DFT results

alpha-Al₂O₃, Nb_Al center, energetically preferred configuration in each charge state by DD-r²SCAN (remark: the supercell may bias an open shell's anisotropy; not checked against measurements) -> linear strain dependence of the formation energy under in-plane biaxial tension on (001), defect charge +1, Fermi level pinned at the valence band edge -185 meV/%, dE_f/dε for uniaxial stress ∥ [100] (ε > 0 in tension, q = +1, E_F = E_VBM, min. over orientations) -81 meV/%, formation energy change per unit tensile strain under [100] uniaxial stress, highest value over orientations, q = +1, E_F at the valence band maximum -48 meV/%
monoclinic HfO₂, Si_Hf center, energetically preferred configuration in each charge state by r²SCAN (remark: the supercell may bias an open shell's anisotropy; not checked against measurements) -> linear strain dependence of the formation energy under in-plane biaxial tension on (001), defect charge -1, Fermi level pinned at the valence band edge -26 meV/%, linear coefficient of E_f(ε) for uniaxial stress in the [100] direction, ε > 0 in tension, charge state -1, ε_F at the VBM -81 meV/%
β-Ga2O3 (space group C2/m), Cr on Ga's site, in its lowest form at each charge by r²SCAN (remark: the supercell may bias an open shell's anisotropy; not checked against measurements) -> strain derivative of the formation energy in charge state 0 under tensile biaxial strain in the (001) plane -3 meV/%, slope of defect formation energy vs. axial tensile strain, uniaxial stress in the [100] direction, q = 0 -1 meV/%
monoclinic ZrO₂, W_Zr center, energetically preferred configuration in each charge state by HSE06 (remark: the supercell may bias an open shell's anisotropy; not checked against measurements) -> strain derivative of the formation energy in charge state 0 under tensile biaxial strain in the (001) plane 46 meV/%, slope of defect formation energy vs. axial tensile strain, uniaxial stress in the [100] direction, q = 0 10 meV/%
low quartz (SiO₂), Fe_Si center, energetically preferred configuration in each charge state by r²SCAN (remark: the supercell may bias an open shell's anisotropy; not checked against measurements) -> linear strain dependence of the formation energy under in-plane biaxial tension on (001), defect charge +1, Fermi level pinned at the valence band edge 20 meV/%, dE_f/dε for uniaxial stress ∥ [100] (ε > 0 in tension, q = +1, E_F = E_VBM, min. over orientations) 7 meV/%, formation energy change per unit tensile strain under [100] uniaxial stress, highest value over orientations, q = +1, E_F at the valence band maximum 11 meV/%
InGaZnO4 (space group P2/m), F on O's site next to interstitial F, with its cations ordered, in its lowest form at each charge by HSEsol (remark: the supercell may bias an open shell's anisotropy; not checked against measurements) -> linear strain dependence of the formation energy under in-plane biaxial tension on (001), defect charge +2, Fermi level pinned at the valence band edge -92 meV/%, linear coefficient of E_f(ε) for uniaxial stress in the [100] direction, ε > 0 in tension, charge state +2, ε_F at the VBM -47 meV/%